First-principles data

* Co5Ge [C2/m]: r2SCAN meta-GGA maximum local moment m_max 1.90 Bohr magnetons, magnetisation μ_0M 1.41 T, magnitude of the spin polarisation P at the Fermi energy 53 %, energy gain of the FM state over the most stable alternative spin configuration 23.2 meV per magnetic atom
* CuNi2O4 [Fd-3m]: r2SCAN meta-GGA maximum local moment m_max 0.82 Bohr magnetons, magnetisation μ_0M 0.17 T, magnitude of the spin polarisation P at the Fermi energy 100 %
* Ti7V2Sn2C8 [R-3m]: r2SCAN meta-GGA (remark: the magnetic order is undecided) maximum local moment m_max 0.40 Bohr magnetons, magnetisation μ_0M 0.06 T, magnitude of the spin polarisation P at the Fermi energy 14 %, energy gain of the FM state over the most stable alternative spin configuration 0.0 meV per magnetic atom
* NaCrF6 [Pnma]: r²SCAN+U+rVV10 (remark: the magnetic order is undecided) maximum local moment m_max 0.85 Bohr magnetons, magnetisation μ_0M 0.12 T, energy gain of the FM state over the most stable alternative spin configuration 0.0 meV per magnetic atom
* AlMoO5 [C2/c]: r²SCAN+U maximum local moment m_max 0.73 Bohr magnetons, magnetisation μ_0M 0.00 T, energy gain of the FM state over the most stable alternative spin configuration -2 meV per magnetic atom
* SrCaCuO2I2 [Cmcm]: r²SCAN+U+rVV10 maximum local moment m_max 0.59 Bohr magnetons, magnetisation μ_0M 0.00 T, energy gain of the FM state over the most stable alternative spin configuration -165 meV per magnetic atom
* Cu14MgO16 [P1]: r²SCAN+U+rVV10 maximum local moment m_max 0.64 Bohr magnetons, magnetisation μ_0M 0.00 T, magnitude of the spin polarisation P at the Fermi energy 0.00 %, energy gain of the FM state over the most stable alternative spin configuration -46 meV per magnetic atom
* Fe2GeO5 [Pnma]: GGA-PBEsol maximum local moment m_max 3.56 Bohr magnetons, magnetisation μ_0M 0.00 T, energy gain of the FM state over the most stable alternative spin configuration -215 meV per magnetic atom
* VCoNi2 [Cmcm]: r2SCAN meta-GGA maximum local moment m_max 1.36 Bohr magnetons, magnetisation μ_0M 0.00 T, magnitude of the spin polarisation P at the Fermi energy 0.00 %
* MgMn3Au2Te12 [Pm]: r2SCAN meta-GGA (remark: the magnetic order is undecided) maximum local moment m_max 4.27 Bohr magnetons, magnetisation μ_0M 0.29 T, magnitude of the spin polarisation P at the Fermi energy 84 %, energy gain of the FM state over the most stable alternative spin configuration 1 meV per magnetic atom
* Ba2Fe2GeO7 [Cc]: r²SCAN+U maximum local moment m_max 3.72 Bohr magnetons, magnetisation μ_0M 0.00 T, energy gain of the FM state over the most stable alternative spin configuration -126 meV per magnetic atom
* HfMoCo2Si2 [P21/m]: r²SCAN+rVV10 (remark: the magnetic order is undecided) maximum local moment m_max 0.35 Bohr magnetons, magnetisation μ_0M 0.00 T, magnitude of the spin polarisation P at the Fermi energy 0.00 %, energy gain of the FM state over the most stable alternative spin configuration -1 meV per magnetic atom
* NiPtO3 [P21/c]: r²SCAN+U maximum local moment m_max 1.65 Bohr magnetons, magnetisation μ_0M 0.00 T, energy gain of the FM state over the most stable alternative spin configuration -1 meV per magnetic atom
* V11Se16 [P-1]: GGA-PBEsol (remark: the magnetic order is undecided) maximum local moment m_max 1.47 Bohr magnetons, magnetisation μ_0M 0.03 T, magnitude of the spin polarisation P at the Fermi energy 3 %, energy gain of the FM state over the most stable alternative spin configuration -25 meV per magnetic atom
* Ba4CaO4 [I4/m]: r2SCAN meta-GGA (remark: the magnetic order is undecided) maximum local moment m_max 0.03 Bohr magnetons, magnetisation μ_0M 0.05 T, magnitude of the spin polarisation P at the Fermi energy 31 %
* Zn4VS5 [P1]: r2SCAN meta-GGA maximum local moment m_max 2.29 Bohr magnetons, magnetisation μ_0M 0.00 T, energy gain of the FM state over the most stable alternative spin configuration -4 meV per magnetic atom
* ordered Mn2Ge0.5Si0.5 [P2/m]: r2SCAN meta-GGA maximum local moment m_max 3.41 Bohr magnetons, magnetisation μ_0M 0.00 T, magnitude of the spin polarisation P at the Fermi energy 0.00 %
* KTa4Si8N16 [P-6m2]: r2SCAN meta-GGA maximum local moment m_max 0.18 Bohr magnetons, magnetisation μ_0M 0.00 T, energy gain of the FM state over the most stable alternative spin configuration -11 meV per magnetic atom
* Co2Pd [I4/mmm]: r2SCAN meta-GGA maximum local moment m_max 2.06 Bohr magnetons, magnetisation μ_0M 1.32 T, magnitude of the spin polarisation P at the Fermi energy 65 %, energy gain of the FM state over the most stable alternative spin configuration 32 meV per magnetic atom
* YFe3Si2 [P6/mmm]: r2SCAN meta-GGA maximum local moment m_max 2.29 Bohr magnetons, magnetisation μ_0M 0.00 T, magnitude of the spin polarisation P at the Fermi energy 0.00 %, energy gain of the FM state over the most stable alternative spin configuration -92 meV per magnetic atom
* BaCr5Te2Se6 [C2/m]: r2SCAN meta-GGA (remark: the magnetic order is undecided) maximum local moment m_max 3.14 Bohr magnetons, magnetisation μ_0M 0.00 T, magnitude of the spin polarisation P at the Fermi energy 0.00 %, energy gain of the FM state over the most stable alternative spin configuration -3 meV per magnetic atom
* NiV9O15 [P-1]: r2SCAN meta-GGA (remark: the magnetic order is undecided) maximum local moment m_max 1.50 Bohr magnetons, magnetisation μ_0M 0.71 T, magnitude of the spin polarisation P at the Fermi energy 100 %, energy gain of the FM state over the most stable alternative spin configuration -23 meV per magnetic atom
* MnRh2Ga2Al2 [R-3m]: r2SCAN meta-GGA maximum local moment m_max 3.54 Bohr magnetons, magnetisation μ_0M 0.00 T, magnitude of the spin polarisation P at the Fermi energy 0.00 %, energy gain of the FM state over the most stable alternative spin configuration -15 meV per magnetic atom
* MnRu2Ga3 [P-3m1]: r2SCAN meta-GGA maximum local moment m_max 3.46 Bohr magnetons, magnetisation μ_0M 0.47 T, magnitude of the spin polarisation P at the Fermi energy 21 %, energy gain of the FM state over the most stable alternative spin configuration 9 meV per magnetic atom
* Ba4CaGe2Bi [I4/mcm]: r2SCAN meta-GGA (remark: the magnetic order is undecided) maximum local moment m_max 0.05 Bohr magnetons, magnetisation μ_0M 0.04 T, magnitude of the spin polarisation P at the Fermi energy 55 %
* Cr3GeC6Te2 [P-6m2]: r2SCAN meta-GGA (remark: the magnetic order is undecided) maximum local moment m_max 3.47 Bohr magnetons, magnetisation μ_0M 0.25 T, magnitude of the spin polarisation P at the Fermi energy 62 %, energy gain of the FM state over the most stable alternative spin configuration -114.9 meV per magnetic atom
* lammerite (cupric arsenate) [P21/c]: r2SCAN meta-GGA maximum local moment m_max 0.68 Bohr magnetons, magnetisation μ_0M 0.00 T, energy gain of the FM state over the most stable alternative spin configuration -16 meV per magnetic atom
* Y12Co5Al [Immm]: r2SCAN meta-GGA maximum local moment m_max 1.52 Bohr magnetons, magnetisation μ_0M 0.00 T, magnitude of the spin polarisation P at the Fermi energy 0.00 %, energy gain of the FM state over the most stable alternative spin configuration -16 meV per magnetic atom
* LaIr2O6 [P-31m]: r2SCAN meta-GGA maximum local moment m_max 0.63 Bohr magnetons, magnetisation μ_0M 0.00 T, energy gain of the FM state over the most stable alternative spin configuration -7 meV per magnetic atom
* CuNiO2 [I41/amd]: r2SCAN meta-GGA maximum local moment m_max 1.57 Bohr magnetons, magnetisation μ_0M 0.00 T, energy gain of the FM state over the most stable alternative spin configuration -80 meV per magnetic atom
* Ba2La2Bi3 [R-3m]: r²SCAN+rVV10 (remark: the magnetic order is undecided) maximum local moment m_max 0.06 Bohr magnetons, magnetisation μ_0M 0.04 T
* NaF2 [Pnnm]: HSE06 hybrid DFT (remark: the magnetic order is undecided) maximum local moment m_max 0.48 Bohr magnetons, magnetisation μ_0M 0.28 T, energy gain of the FM state over the most stable alternative spin configuration 1 meV per magnetic atom